## wolframite-type iron(III) niobate, +2% biaxial strain parallel to (001), zero out-of-plane strain
LDA+U results
max. atomic spin moment m_s: 4.215 μ_B

## Mg4MnSe4Te (I-4)
PBEsol0 results
max. atomic spin moment m_s: 4.493 μ_B

## I4 Sr1 V1 (P2/m)
DSH results
max. atomic spin moment m_s: 2.740 μ_B

## vanadium dioxide (Pnma)
WC results
max. atomic spin moment m_s: 1.005 μ_B